First-principles data

formula & space group & system & method & remark & engineering shear strain γ at the ideal shear strength [%] \\
\hline
boron arsenide (BAs) & F-43m, #216 & shear plane (001), shear direction [100], remaining stresses zero & RPBE & not checked against measurements & 35 \\
boron phosphide (BP) & F-43m, #216 & shear plane (111), shear direction [-1-12], remaining stresses zero & DFT (PBEsol) & not checked against measurements & 25.6 \\
indium arsenide (InAs) & F-43m, #216 & shear plane (001), shear direction [100], remaining stresses zero & r2SCAN meta-GGA & not checked against measurements; the crystal gives way abruptly & 30.6 \\